DFT results

Crystal	Symmetry	Case	Theory	Result
ordered ZrPtTeS<sub>0.5</sub>Se<sub>2.5</sub>	#6	-	rev-vdW-DF2	density of electronic states g(E) within roughly 0.4 eV on either side of the Fermi level 0.217 states/eV per atom; Zr<sub>2</sub>Pt<sub>2</sub>S<sub>3</sub>Se<sub>5</sub>–Zr<sub>2</sub>Pt<sub>2</sub>Te<sub>3</sub>Se<sub>5</sub> mixing energy (Pm endmembers as reference) 25.91 meV/atom
YZnNiGe2	I-4m2	La substituting for Y, 1 in 5	GGA-PBEsol	density of electronic states g(E) within roughly 0.4 eV on either side of the Fermi level 0.262 states/eV per atom
CoAlGe	P4/nmm	-	r²SCAN+rVV10	density of electronic states g(E) within roughly 0.4 eV on either side of the Fermi level 0.361 states/eV per atom; degree of spin polarisation around E<sub>F</sub> 19.88 %; largest local magnetic moment (spin contribution) 0.646 Bohr magnetons
Cu2Sb-type manganese aluminum germanide	-	Si<sub>Mn</sub>, with 12.5% silicon	r²SCAN	density of electronic states g(E) within roughly 0.4 eV on either side of the Fermi level 0.330 states/eV per atom; degree of spin polarisation around E<sub>F</sub> 7.67 %; M<sub>tot</sub> per cell 16.94 Bohr magnetons; largest local magnetic moment (spin contribution) 2.629 Bohr magnetons
AgPdS<sub>4</sub>	#13	-	WC	density of electronic states g(E) within roughly 0.4 eV on either side of the Fermi level 0.515 states/eV per atom
AlNi<sub>2</sub>Ti<sub>2</sub>	#127	-	GGA-PBEsol	density of electronic states g(E) within roughly 0.4 eV on either side of the Fermi level 0.682 states/eV per atom
manganese ditelluride (MnTe<sub>2</sub>)	#164	Ga<sub>Mn</sub>, 1 out of 9	r²SCAN	density of electronic states g(E) within roughly 0.4 eV on either side of the Fermi level 0.417 states/eV per atom; degree of spin polarisation around E<sub>F</sub> 47.74 %; M<sub>tot</sub> per cell 24.58 Bohr magnetons; largest local magnetic moment (spin contribution) 3.752 Bohr magnetons
As<sub>4</sub>AuBa<sub>2</sub>Cu<sub>3</sub>	#115	-	GGA-PBEsol	density of electronic states g(E) within roughly 0.4 eV on either side of the Fermi level 0.362 states/eV per atom